{"compound": "ZrTa2C3", "space_group": "No. 164", "method": "GGA-PBEsol", "unit cell dimension a [Å]": 3.189, "c-axis length [Å]": 7.828, "mass per unit volume [g/cm^3]": 11.78, "average nearest-neighbor distance [Å]": 2.240}
{"compound": "In2PSb", "space_group": "P3m1", "method": "SevenNet-l3i5 (machine-learned potential)", "volume per atom [Å^3/atom]": 31.6}
{"compound": "HfZr3CN3", "space_group": "P3m1", "system": "+2.25% shear strain between [1-100] and [0001]", "method": "r²SCAN", "theoretical electronic band gap [eV]": 0.00}
{"compound": "W2MoS3Se3", "system": "2D sheet, +2.4% uniaxial strain in its plane, at right angles to a shortest lattice vector", "method": "HSE06@PBE", "remark": "doubtful", "valence band maximum below the vacuum level [eV]": 5.51}
{"compound": "Nb2VN3", "space_group": "No. 71", "system": "at 3 GPa", "method": "BLYP", "remark": "doubtful", "volume per atom [Å^3/atom]": 10.6}
{"compound": "ordered Sn0.25Si0.75O2", "space_group": "No. 5", "system": "-1% biaxial strain in the (001) plane", "method": "GGA-PBE", "E_strain [meV atom⁻¹]": 0.696, "mean in-plane stress (negative in compression) [GPa]": -0.375}
{"compound": "SiWN2", "space_group": "No. 156", "method": "PET-OMat-S (machine-learned potential)", "volume per atom [Å^3/atom]": 10.6}
{"compound": "Al2NP", "space_group": "No. 115", "method": "revPBE", "min. optical phonon freq. at Γ (imag. as negative) [cm⁻¹]": 207.6}
{"compound": "Hf2Zr2SnS10", "space_group": "P-3m1", "system": "-0.75% biaxial strain in the (0001) plane", "method": "PBE+D3(BJ)", "volume per atom [Å^3/atom]": 21.6}
{"compound": "Ag2AuAl", "space_group": "No. 156", "system": "at 2.5 GPa", "method": "r²SCAN", "unit cell dimension a [Å]": 2.917, "c-axis length [Å]": 8.961, "mass per unit volume [g/cm^3]": 11.06, "average nearest-neighbor distance [Å]": 2.736, "mean distance d_avg of the 3 nearest atoms from the Au site [Å]": 2.663}
{"compound": "WCrSi4", "space_group": "No. 65", "method": "GGA-PBEsol", "volume per atom [Å^3/atom]": 12.6}
{"compound": "Sn2Ge5Se7", "space_group": "C2/m", "system": "-3% uniaxial strain along [001]", "method": "GGA-PBEsol", "unit cell dimension a [Å]": 17.54, "lattice parameter b [Å]": 4.043, "c-axis length [Å]": 9.600, "mass per unit volume [g/cm^3]": 6.045, "average nearest-neighbor distance [Å]": 2.759, "smallest first-neighbour distance of germanium [Å]": 2.717}
{"compound": "TiSi", "space_group": "No. 65", "method": "GGA-PBEsol", "remark": "without LO-TO splitting", "highest Γ-point phonon frequency [cm⁻¹]": 364}
{"compound": "BaSr2MgGe2O8", "space_group": "No. 164", "system": "-4.5% biaxial strain in the (0001) plane", "method": "GGA-PBE", "out-of-plane strain ε⊥ for the (0001) orientation [%]": 1.737}
{"compound": "BaMnAu2", "space_group": "No. 123", "method": "GGA-PBE", "density of states N(E) averaged over approximately EF ± 0.2 eV [states/eV per atom]": 0.666, "Fermi velocity averaged over the Fermi surface [10⁵ m/s]": 4.815, "spin polarization near EF [%]": -42.96, "max. atomic spin moment ms [Bohr magnetons]": 3.959}
{"compound": "MgSnGe2Sb4", "space_group": "Cm", "method": "PET-MAD-S 1.6 (machine-learned potential)", "ΔHf [eV/atom]": 0.13}
{"compound": "3C-SiC", "method": "GW (G0W0 from PBE)", "theoretical smallest direct gap [eV]": 5.597, "experiment": "smallest direct gap = 6.0 eV (3C, 298 K)"}
{"compound": "MgIr2Al", "space_group": "No. 225", "method": "PW91", "min. optical phonon freq. at Γ (imag. as negative) [cm⁻¹]": 148.4}
{"compound": "CaVAsO6", "space_group": "No. 8", "method": "GGA-PBEsol", "remark": "doubtful", "electron effective mass m* [m_e]": 4.50}
{"compound": "W2MoSi6", "space_group": "No. 21", "system": "-2.4% biaxial strain in the (100) plane", "method": "GGA-PBEsol", "E_strain [meV atom⁻¹]": 27.33, "mean in-plane stress (negative in compression) [GPa]": -14.37}
{"compound": "bcc Tl", "method": "GGA-PBE", "bulk modulus B [GPa]": 26, "experiment": "Tl (hcp, P63/mmc): bulk modulus = 35.92 GPa"}
{"compound": "Mn3HgSTe3", "space_group": "No. 156", "system": "on the lattice of Mg3HgSTe3", "method": "GGA-PBEsol", "magnetization M [μB per atom]": 1.86}
{"compound": "InH2F", "space_group": "P4/mmm", "method": "optB88-vdW", "density of states N(E) averaged over approximately EF ± 0.2 eV [states/eV per atom]": 0.067}
{"compound": "Ag2In", "space_group": "P63/mmc", "method": "PW91", "density of states N(E) averaged over approximately EF ± 0.2 eV [states/eV per atom]": 0.260}
{"compound": "Bi3Sb", "space_group": "No. 6", "system": "+1.5% uniaxial strain along [001]", "method": "HSEsol", "theoretical electronic band gap [eV]": 0.00}
{"compound": "LuScTa2O8", "space_group": "No. 3", "method": "GGA-PBE", "ΔHf [eV/atom]": -3.34}
{"compound": "CoPtSi4", "space_group": "No. 123", "method": "GGA-PBE", "volume per atom [Å^3/atom]": 14.4}
{"compound": "ordered In0.2Ga0.8P0.6As0.4", "space_group": "No. 160", "method": "MACE-MPA-0+D3(BJ) (machine-learned potential)", "remark": "without LO-TO splitting", "highest Γ-point phonon frequency [cm⁻¹]": 369}
{"compound": "Na2LaYO4", "space_group": "No. 12", "system": "-2% uniaxial strain along [100]", "method": "GGA-PBEsol", "theoretical electronic band gap [eV]": 3.93}
{"compound": "W3GeSi5", "space_group": "No. 8", "system": "-1% biaxial strain in the (010) plane", "method": "GGA-PBEsol", "remark": "doubtful", "density of states N(E) averaged over approximately EF ± 0.2 eV [states/eV per atom]": 0.094}
{"compound": "AlSe", "space_group": "C2/m", "method": "rev-vdW-DF2", "min. optical phonon freq. at Γ (imag. as negative) [cm⁻¹]": 112.2}
{"compound": "TiWO5", "space_group": "No. 31", "method": "GGA-PBE", "volume per atom [Å^3/atom]": 13.5}